Compound & Space group & System & Theory & Result \\
\hline
Mg14ZrAl & Amm2 & Ag substituting for Mg (site 5 of 7), 1 in 28 & r2SCAN & cell parameter a 10.10 Å; lattice constant b 6.174 Å; lattice parameter c 11.07 Å; ⟨d⟩ from the doped site to its 12 NNs 3.098 Å; change in cell volume per atom -1.579 % \\
MgLaY & I4mm & Cd substituting for Mg, 1 in 9 & r2SCAN & cell parameter a 3.836 Å; lattice parameter c 12.90 Å; ⟨d⟩ from the doped site to its 12 NNs 3.506 Å; change in cell volume per atom -0.342 % \\